DFT results

SiO2 (No. 152), α-quartz phase, strained along the (0001) normal, zero transverse strain by r2SCAN meta-GGA → separation of the silicon–oxygen neighbours most extended by the load at 13.5% applied tensile strain 1.634 Å, separation of the silicon–oxygen neighbours most extended by the load at 15% applied tensile strain 1.641 Å, separation of the silicon–oxygen neighbours most extended by the load at 18% applied tensile strain 1.654 Å, separation of the silicon–oxygen neighbours most extended by the load at 21% applied tensile strain 1.669 Å, separation of the silicon–oxygen neighbours most extended by the load at 24% applied tensile strain 1.684 Å, separation of the silicon–oxygen neighbours most extended by the load at 27% applied tensile strain 1.700 Å